Calculations on an interstitial H atom (H_i) in BiSb3Sc4 in Pm-3m, #221 with DFT-r2SCAN yield a binding energy of an extra hydrogen atom to the host lattice of -1.12 eV, a change in cell volume induced by one extra hydrogen atom of 0.4 Å³ and a Δμ_tot of the cell upon incorporation of a single H atom of 0.00 μB.

With DFT-HSE06, we obtain for 1T-tantalum carbosulfide a calculated E_g of 0.00 eV.

With DFT-r2SCAN, we obtain for Cu8InSnY2(102) surface in P-4m2, #115 a specific surface energy of 1.29 J/m^2.

Calculations on Li2Al7O2N6F in I-4m2 with DFT-HSE06 yield a calculated E_g^dir of 4.91 eV.

Calculations on Li29MgZnO(CN2)15(NH2) in Cm, #8 with an optimally tuned hybrid (PBE-based) yield a tuned SR EXX fraction of 41.5 % and a spread of the Wannier function used for tuning of 2.76 Å².

With HSE06, as a correction to r²SCAN, we obtain for AlGaNd2O6(010) surface in P2_1/c, #14 (against: GaN) (remark: about 0.5 eV less on a face of like energy; 4f levels left out) a HSE06 ionization potential of 7.65 eV and an EA (HSE06) of 1.42 eV.

Calculations on AlCuS4Zn2(101) surface in I-42m, #121 (slab: large) with the study of adsorption in HSE06 (starting from r²SCAN's structures) yield a CO adsorption energy (HSE06) of -0.63 eV.

With r²SCAN+rVV10, we obtain for Hf2O6Pb(110) surface in P4_2/mnm, #136 a semilocal IP of 7.85 eV and an electron affinity at the semilocal level of 5.67 eV.

Calculations on Pt4AsTe3 in R-3m with DFT-r2SCAN yield a bulk modulus K of 36 GPa.

With DFT-r2SCAN, we obtain for B9Mn8Si2V in Cmcm, #63 a ρ of 6.17 g cm⁻³, a ΔE vs. competing phases of 30 meV/atom, an atomisation energy per atom of 5.24 eV/atom and a N(E_F) of 0.26 per eV per atom.

With RPBE, we obtain for In2Ni3Sn(0001) surface in P-6m2, #187 a H adsorption energy (RPBE) of -0.67 eV, a Cl adsorption energy (RPBE) of -0.95 eV and a ΔE_H* − ΔE_Cl* (RPBE) of 0.28 eV.

With DFT-HSE06, we obtain for O43W14 in P-1, #2 a calculated E_g of 1.41 eV.

Calculations on Ge2Ni3 in R-3m, #166 with DFT-r2SCAN yield a ρ of 8.24 g cm⁻³, a ΔE vs. competing phases of 6 meV/atom, an atomisation energy per atom of 4.61 eV/atom and a N(E_F) of 0.60 per eV per atom.

Calculations on Sr3V2O8 (strontium orthovanadate) in R-3, #148 with DFT-HSE06 yield a calculated E_g of 5.35 eV. Experimentally, Sr3V2O8 (rhombohedral, R-3m) has an optical gap of 3.85 eV (fundamental absorption boundary, optical absorption).

Calculations on PbMg2O4 in P4122 with DFT-r2SCAN yield a bulk modulus K of 131 GPa.

With DFT-r2SCAN, we obtain for IrNi3Pt2 in C2/m, #12 a bulk modulus K of 240 GPa.

With DFT-r2SCAN, we obtain for hexagonal Fe3Sn a maximum local magnetic moment of 2.78 μB, a magnetization of 1.64 T, an absolute value of the spin polarization at E_F of 33 % and a magnetic energy difference ΔE = E_other − E_FM (lowest-energy other order) of 49 meV per magnetic atom. Experimentally, it has an ordered moment of 2.27 μB (D0_19, for Fe, 77 K) and a saturation magnetisation of 1.48 T (300 K).

With DFT-r2SCAN, we obtain for SbYZr in I4/mmm, #139 (remark: the magnetic order is undecided) a magnetic moment of 0.13 Bohr magnetons per atom.

With DFT-r2SCAN, we obtain for Co2SiTa3 in Fd-3m, #227 a formation energy per atom of -0.36 eV/atom.

Calculations on P2S39Se40Si39 in P1, #1 with DFT-HSE06 yield a calculated E_g of 1.25 eV.

With a learned potential, we obtain for LaSn in Cmcm, #63 a lowest energy to swap two atoms with a machine-learned force field (MLFF-optimized cells, not reoptimized by DFT) of 4.10 eV and an energy above the parent crystal of the most favorable other chemical ordering, from a machine-learning interatomic potential in cells optimized by it and not by DFT (smallest cells, or any if clearly below the parent) of 237 meV/atom.

Calculations on AlCuS6Te2Zn6 in Cm, #8 with DFT-r2SCAN yield an atomic volume of 21.3 A^3/atom.

Calculations on BaC2K4N4O in C2/m, #12 with DFT-r2SCAN yield an elastic shear modulus of 17 GPa and an elastic modulus of 44 GPa.

With r²SCAN+U, we obtain for Cr5O12 in Pbcn, #60 an atomic volume of 14.1 A^3/atom.

Calculations on BInNaZr in P-3m1, #164 with r²SCAN+rVV10 yield an atomic volume of 19.4 A^3/atom.

Calculations on K2O3Sn2 in Pmna, #53 with the study of doping limits (r²SCAN+rVV10, against HSE06's band edges) yield an n-type doping limit (E_CBM − E_F) of -0.10 eV and a p-type doping limit above the VBM of -0.87 eV.

With r²SCAN+rVV10, we obtain for BiSnNb2S4 in P3m1 a ρ of 6.24 g cm⁻³, a ΔE vs. competing phases of 87 meV/atom, an atomisation energy per atom of 4.90 eV/atom and a N(E_F) of 0.36 per eV per atom.

Calculations on Cu2Ga2TeS3 in C2 with DD-r²SCANH with spin-orbit coupling yield a DD-r²SCANH direct–fundamental gap difference E_g,dir − E_g of 0.00 eV.

With DFT-r2SCAN, we obtain for the (201) surface of Ba15EuSc16O40 in Pm a specific surface energy of 0.84 J/m^2.

Calculations on Bi2NiSc2(01-18) surface in R3m, #160 with RPBE (remark: relaxed again to a volume 12% larger than its try's) yield a H adsorption energy (RPBE) of -0.35 eV.

With DFT-r2SCAN, we obtain for DyO4Pa in I4_1/a, #88 (remark: 4f moments left out) a magnetic moment of 0.00 Bohr magnetons per atom.

Calculations on Gd2O2Se3V2 in P6_3/mmc, #194 (double counting: following, kelvin: 600) with r²SCAN+DMFT at 600 K yield a DMFT magnetic-ion character of the band-edge states (lesser of the two edge values, 0 if there is no gap or a broad band defines it) of 65 %.